Interstitial H in full-Heusler Ni<sub>2</sub>MnSn was studied in r²SCAN, where its binding energy of one added H atom equals -0.69 eV, its volume that one added H atom takes up equals 4.4 Å³ and its change of the cell's net moment with one H atom added equals 0.04 μB.

Within BEEF-vdW, interstitial H in intermetallic Y<sub>2</sub>Rh<sub>3</sub>Al<sub>9</sub> (space group Cmcm, no. 63) is found to have a binding energy of one added H atom of 0.14 eV, a volume that one added H atom takes up of 1.0 Å³ and a change of the cell's net moment with one H atom added of 0.00 μB.

Within r2SCAN+U, interstitial H in yttrium ruthenium oxide Y<sub>2</sub>Ru<sub>2</sub>O<sub>7</sub> (space group Fd-3m, no. 227) is found to have a binding energy of one added H atom of -0.49 eV, a volume that one added H atom takes up of 5.2 Å³ and a change of the cell's net moment with one H atom added of 1 μB.

Within r²SCAN, interstitial H in intermetallic ScPd<sub>4</sub>Au<sub>3</sub> (space group I4/mmm, no. 139) is found to have a binding energy of one added H atom of -0.29 eV, a volume that one added H atom takes up of 3.0 Å³ and a change of the cell's net moment with one H atom added of 0.00 μB.

Interstitial H in lanthanum antimonide La<sub>2</sub>Sb (space group I4/mmm, no. 139) was studied in r2SCAN+rVV10, where its binding energy of one added H atom equals 1.04 eV, its volume that one added H atom takes up equals 2.1 Å³ and its change of the cell's net moment with one H atom added equals 2.08 μB.

Within r²SCAN, interstitial H in EuIrGa3 (space group Pm-3m) is found to have a binding energy of one added H atom of -0.01 eV, a volume that one added H atom takes up of 1.4 Å³ and a change of the cell's net moment with one H atom added of 0.09 μB.

Interstitial H in wadsleyite (Mg2SiO4) (space group Imma) was studied in r²SCAN, where its binding energy of one added H atom equals -3.16 eV, its volume that one added H atom takes up equals 2.4 Å³ and its change of the cell's net moment with one H atom added equals 1 μB.

Within r²SCAN, interstitial H in copper germanide Cu<sub>13</sub>Ge<sub>2</sub> (space group P-1, no. 2) is found to have a binding energy of one added H atom of -0.44 eV, a volume that one added H atom takes up of 2.7 Å³ and a change of the cell's net moment with one H atom added of 0.00 μB.

Within r²SCAN, interstitial H in zirconium aluminum carbide Zr<sub>3</sub>Al<sub>3</sub>C<sub>5</sub> (space group P6<sub>3</sub>/mmc, no. 194) is found to have a binding energy of one added H atom of -1.00 eV, a volume that one added H atom takes up of 3.4 Å³ and a change of the cell's net moment with one H atom added of 0.00 μB.

Within r²SCAN, interstitial H in Re2RhPt8 (space group C2/m) is found to have a binding energy of one added H atom of -0.42 eV, a volume that one added H atom takes up of 2.8 Å³ and a change of the cell's net moment with one H atom added of 0.00 μB.

Interstitial H in intermetallic ScPdGa (space group Pnma, no. 62) was studied in r²SCAN, where its binding energy of one added H atom equals -0.10 eV, its volume that one added H atom takes up equals 2.9 Å³ and its change of the cell's net moment with one H atom added equals 0.00 μB.

Interstitial H in MoRu3 (space group P-6m2) was studied in r²SCAN, where its binding energy of one added H atom equals 0.07 eV, its volume that one added H atom takes up equals 1.9 Å³ and its change of the cell's net moment with one H atom added equals 0.00 μB.

Interstitial H in La3Ni2Cu3 (space group Cmcm) was studied in r²SCAN, where its binding energy of one added H atom equals 0.59 eV, its volume that one added H atom takes up equals 7.0 Å³ and its change of the cell's net moment with one H atom added equals 0.00 μB.

Interstitial H in intermetallic ScMgAl<sub>2</sub> (space group P4/mmm, no. 123) was studied in r²SCAN, where its binding energy of one added H atom equals -0.10 eV, its volume that one added H atom takes up equals 1.5 Å³ and its change of the cell's net moment with one H atom added equals 0.00 μB.

Within r²SCAN, interstitial H in kotulskite (PdTe) (space group P6<sub>3</sub>/mmc, no. 194) is found to have a binding energy of one added H atom of -0.89 eV and a volume that one added H atom takes up of 8.8 Å³.

Interstitial H in Y3As2Te (space group P-3m1) was studied in r2SCAN+rVV10, where its binding energy of one added H atom equals -0.46 eV, its volume that one added H atom takes up equals 4.1 Å³ and its change of the cell's net moment with one H atom added equals 0.00 μB.

Interstitial H in zirconium titanium nitride ZrTiN (space group Pmmn, no. 59) was studied in r²SCAN, where its binding energy of one added H atom equals 0.87 eV, its volume that one added H atom takes up equals 0.8 Å³ and its change of the cell's net moment with one H atom added equals 0.00 μB.

Interstitial H in ZrPd3Si3 (space group Cmcm) was studied in r²SCAN (remark: in a cell of 28 atoms), where its binding energy of one added H atom equals -0.60 eV and its volume that one added H atom takes up equals 3.3 Å³.

Within r²SCAN, interstitial H in triclinic Sr<sub>2</sub>V<sub>2</sub>O<sub>7</sub> is found to have a binding energy of one added H atom of -0.41 eV, a volume that one added H atom takes up of 1.2 Å³ and a change of the cell's net moment with one H atom added of 1 μB.

Interstitial H in tantalum sulfide Ta<sub>2</sub>S (space group Pbcm, no. 57) was studied in r²SCAN, where its binding energy of one added H atom equals 0.15 eV, its volume that one added H atom takes up equals 1.8 Å³ and its change of the cell's net moment with one H atom added equals 0.00 μB.

Within r2SCAN+rVV10, interstitial H in yttrium indium telluride Y<sub>5</sub>InTe<sub>4</sub> (space group I4/m, no. 87) is found to have a binding energy of one added H atom of -0.12 eV, a volume that one added H atom takes up of 1.8 Å³ and a change of the cell's net moment with one H atom added of 0.00 μB.

Within r²SCAN, interstitial H in rhodium boride Rh<sub>7</sub>B<sub>3</sub> (space group P6<sub>3</sub>mc, no. 186) is found to have a binding energy of one added H atom of -0.03 eV, a volume that one added H atom takes up of 2.6 Å³ and a change of the cell's net moment with one H atom added of 0.00 μB.

Interstitial H in Rh<sub>18</sub>Zn<sub>10</sub>GeB<sub>8</sub> (space group P4/mbm, no. 127) was studied in r²SCAN, where its binding energy of one added H atom equals -0.34 eV, its volume that one added H atom takes up equals 2.6 Å³ and its change of the cell's net moment with one H atom added equals 0.00 μB.

Interstitial H in copper germanide Cu<sub>7</sub>Ge (space group Fm-3m, no. 225) was studied in r²SCAN, where its binding energy of one added H atom equals -0.49 eV, its volume that one added H atom takes up equals 3.2 Å³ and its change of the cell's net moment with one H atom added equals 0.00 μB.

Within r²SCAN, interstitial H in HfVP (space group Pnma) (remark: in a cell of 24 atoms) is found to have a binding energy of one added H atom of -0.21 eV and a volume that one added H atom takes up of 2.3 Å³.

Within r²SCAN, a Hᵢ center in hexagonal SrLaNi₈B₂ (space group P6/mmm, No. 191) is found to have a binding energy of one added H atom of 0.35 eV, a volume that one added H atom takes up of 3.2 Å³ and a change of the cell's net moment with one H atom added of 0.00 μB.

Within r²SCAN, interstitial H in Pd6PbBi (space group P4/mmm) is found to have a binding energy of one added H atom of -0.10 eV, a volume that one added H atom takes up of 1.7 Å³ and a change of the cell's net moment with one H atom added of 0.00 μB.

Interstitial H in vanadium carbide V<sub>8</sub>C<sub>7</sub> (space group P4<sub>3</sub>32, no. 212) was studied in r²SCAN, where its binding energy of one added H atom equals 0.03 eV, its volume that one added H atom takes up equals 0.1 Å³ and its change of the cell's net moment with one H atom added equals 0.00 μB.

Within r²SCAN, interstitial H in zirconium titanium nitride ZrTiN<sub>2</sub> (space group R-3m, no. 166) is found to have a binding energy of one added H atom of -1.73 eV, a volume that one added H atom takes up of 2.8 Å³ and a change of the cell's net moment with one H atom added of 0.00 μB.

Within r²SCAN, interstitial H in SrMg4Zn (space group Pmma) is found to have a binding energy of one added H atom of 0.40 eV, a volume that one added H atom takes up of -1.4 Å³ and a change of the cell's net moment with one H atom added of 0.00 μB.

Interstitial H in monoclinic tridymite (SiO2) (space group Cc) was studied in r²SCAN, where its binding energy of one added H atom equals -2.27 eV, its volume that one added H atom takes up equals 5.0 Å³ and its change of the cell's net moment with one H atom added equals 1 μB.

Interstitial H in intermetallic SrMg<sub>6</sub>Ga<sub>2</sub> (space group C2/m, no. 12) was studied in r²SCAN, where its binding energy of one added H atom equals 0.27 eV, its volume that one added H atom takes up equals 3.2 Å³ and its change of the cell's net moment with one H atom added equals 0.00 μB.